Computed values

Within GGA-PBEsol, a neutral Zn vacancy (site 3 of 4) in 8H-ZnS (P63mc) (48-atom cell) (remark: doubtful: the moment doesn't fit the electron count, so bands are partly filled on this k-mesh) is found to have a total spin moment ms of the cell of 0.851 μ_B and a largest local magnetic moment (spin contribution) of 0.090 μ_B.
A substitutional tin impurity at the gallium site in InGaSeTe (P-6m2, No. 187) (at a (0001) biaxial strain of -0.5% (ordered structure's axes), site fraction 1/8) was studied in PBEsol+D3 (remark: doubtful: the moment doesn't fit the electron count, so bands are partly filled on this k-mesh), where its total spin moment ms of the cell equals 0.589 μ_B and its largest local magnetic moment (spin contribution) equals 0.120 μ_B.
A substitutional antimony impurity at the germanium site in sodium germanate (Cm, No. 8) (1-in-6 replacement) was studied in GGA-PBE, where its total spin moment ms of the cell equals 1 μ_B and its largest local magnetic moment (spin contribution) equals 0.255 μ_B.
Within GGA-PBEsol, neutral antisite phosphorus on the chlorine sublattice in Ba2PCl (R-3m, No. 166) (supercell size: 28 atoms) is found to have a total spin moment ms of the cell of 1.999 μ_B and a largest local magnetic moment (spin contribution) of 0.245 μ_B.
A neutral native boron interstitial in w-boron nitride (supercell size: 48 atoms) was studied in mBJ, where its total spin moment ms of the cell equals 1 μ_B and its largest local magnetic moment (spin contribution) equals 0.410 μ_B.
Within PBE+rVV10L, Cd substituting for Y in LaYO3 (P3m1) (1 in 6) is found to have a total spin moment ms of the cell of 0.999 μ_B and a largest local magnetic moment (spin contribution) of 0.087 μ_B.
Within AM05, a neutral titanium monovacancy (site 1 of 2) in BST50 (R3m, No. 160) (supercell size: 30 atoms) is found to have a total spin moment ms of the cell of 3.997 μ_B and a largest local magnetic moment (spin contribution) of 0.603 μ_B.
Within PW91, a neutral N vacancy (next to 3 Ge) in Ge3Si3N8 (P-6) (28-atom cell) is found to have a total spin moment ms of the cell of 0.999 μ_B and a largest local magnetic moment (spin contribution) of 0.123 μ_B.
Within r²SCAN+rVV10, a neutral H interstitial in C (Fmmm) (24-atom cell) (remark: doubtful) is found to have a total spin moment ms of the cell of 0.002 μ_B and a largest local magnetic moment (spin contribution) of 0.001 μ_B.
Within r²SCAN, a neutral arsenic monovacancy (site 4 of 4) in GaAl2BAs4 (Pm, No. 6) (supercell size: 32 atoms) is found to have a total spin moment ms of the cell of 1 μ_B and a largest local magnetic moment (spin contribution) of 0.181 μ_B.
P substituting for O (3-fold site) in monoclinic ZrO2 (P21/c) (1 in 16) was studied in GGA-PBE, where its total spin moment ms of the cell equals 0.999 μ_B and its largest local magnetic moment (spin contribution) equals 0.309 μ_B.
Within GGA-PBEsol, Br substituting for Te (site 3 of 3) in SnPtS2Te2 (Cm) (1 in 8) (remark: doubtful) is found to have a total spin moment ms of the cell of 0.202 μ_B and a largest local magnetic moment (spin contribution) of 0.048 μ_B.
A neutral native lanthanum interstitial in LaScSi2O7 (C2, No. 5) (supercell size: 33 atoms) was studied in GGA-PBEsol, where its total spin moment ms of the cell equals 1 μ_B and its largest local magnetic moment (spin contribution) equals 0.205 μ_B.
Within rVV10, Sn substituting for Sb (site 1 of 2) in Bi2Sb2STe5 (Cm) (1 in 6) (remark: doubtful) is found to have a total spin moment ms of the cell of 0.297 μ_B and a largest local magnetic moment (spin contribution) of 0.025 μ_B.
A substitutional molybdenum impurity at the tantalum site in monoclinic lanthanum tantalate (1-in-4 replacement) was studied in LDA+U, where its total spin moment ms of the cell equals 1 μ_B and its largest local magnetic moment (spin contribution) equals 0.810 μ_B.
A substitutional phosphorus impurity at the selenium site in SnSSe (P-3m1, No. 164) (at a (0001) biaxial strain of -0.8% (ordered structure's axes), site fraction 1/8) was studied in PBE+D3(BJ) (remark: doubtful: the moment doesn't fit the electron count, so bands are partly filled on this k-mesh), where its total spin moment ms of the cell equals 0.778 μ_B and its largest local magnetic moment (spin contribution) equals 0.202 μ_B.